{"formula": "Ca3GaAs3", "sg": "Pnma, orthorhombic", "case": "at 600 kelvin", "xc": "r2SCAN", "frequency at which the normalised accumulated lattice thermal conductivity for 100 nm crystallites reaches 50% [cm⁻¹]": 56, "frequency at which the normalised accumulated lattice thermal conductivity for 100 nm crystallites reaches 90% [cm⁻¹]": 131}
{"formula": "Ba3SiO", "sg": "Pnma", "case": "at 300 K", "xc": "r2SCAN+rVV10", "frequency at which the normalised accumulated lattice thermal conductivity for 100 nm crystallites reaches 50% [cm⁻¹]": 52, "frequency at which the normalised accumulated lattice thermal conductivity for 100 nm crystallites reaches 90% [cm⁻¹]": 203}